Computed values

Crystal; Symmetry; System; Theory; Electron work function [eV]; measured
orthorhombic TaWSi₄(010); Cmmm; 8.0 Å film; PBEsol; 4.31; -
tetragonal NiAgCu₂(110); P4mm; 3.8 Å film; PBEsol; 4.88; -
rock salt ZrN(001); Fm3̄m; 11.4 Å film; r²SCAN; 2.16; ZrN (Fm-3m): work function = 3.9 eV
hexagonal close-packed Sr(101̄0); -; 3.6 Å film; PBE; 2.60; Sr (Fm-3m): work function = 2.7 eV (photoelectric, photocathode table)
orthorhombic WIrO₄(100); Cmmm; 9.9 Å film; BLYP; 5.20; -
rhombohedral LiCrSSe(112̄0); R3m; 3.6 Å film; vdW-DF-cx; 4.68; -
monoclinic BiSb₃Se₃Te₃(010); Cm; 6.3 Å film; PBE; 4.72; -
α-Ti(112̄0); P6₃/mmc; 7.2 Å film; PBE; 3.21; Ti (P63/mmc): work function = 4.3 eV (typical literature value)